First-principles data

We ran HISS on N on O's site near the interface of amorphous Al2O3 on amorphous InGa3Zn2O8 (0.7 Å into the amorphous Al2O3 from interface 1, at a site bonded to 3 Al) (remark: one site in one model; a metastable level in HSE06; includes a wider rearrangement of the stack; not converged with the cell's size; an unsure charge correction; its depth differs with its charge; the same calculation in HSE06 missed its lab check) and found that its transition level above valence band of amorphous InGa3Zn2O8 (+4/+3) is 3.16 eV.

We ran HSE on N-on-O substitutional defect near the amorphous HfO2/amorphous InGa3Zn2O8 heterointerface (site in the amorphous InGa3Zn2O8 film, 0.1 Å off interface 1, bonds to 2 hafnium and 1 indium) (remark: one site in one model; one charge is only metastable; the glass itself may hold the carrier; includes a wider rearrangement of the stack; not converged with the cell's size; this method missed its lab check) and found that its transition level above valence band of amorphous InGa3Zn2O8 (+3/+2) is 2.92 eV, its transition level below conduction band of amorphous InGa3Zn2O8 (+3/+2) is -0.06 eV, its transition level above valence band of amorphous HfO2 (+3/+2) is 2.36 eV, its transition level below conduction band of amorphous HfO2 (+3/+2) is 3.19 eV, its transition level above valence band of amorphous InGa3Zn2O8 (+2/-1) is 2.93 eV and its transition level below conduction band of amorphous InGa3Zn2O8 (+2/-1) is -0.07 eV.